Computed values

According to PBE+rVV10L, B6N3Sb2P (space group P31m) (remark: doubtful: it includes the strain energy of another functional's geometry) has an E_mix (ref. B2NP and B2NSb, both P3m1) of 52.52 meV atom⁻¹.